Simulation summary

r2SCAN gives an Mo atom occupying an Ta site in amorphous Ru$_{37}$Ta$_{37}$N$_{26}$ (site average) (remark: not checked against measurements; a learned potential made the glass; only 2 sites gave a value) a substitutional energy with respect to bulk molybdenum and bulk tantalum of 1.26 eV. RPBE on rescaled rev-vdW-DF2 geometries predicts that a tetragonal WSi$_2$(112) slab with one atom of its terminating Si plane replaced by Ta (remark: the same calculation in rev-vdW-DF2 missed its lab check on pure metals) has a Ta-for-Si substitution energy vs. solid tantalum and silicon of 1.27 eV and a segregation energy relative to the equivalent site 4.4 Å below the surface (negative if this site is favored) of -0.24 eV.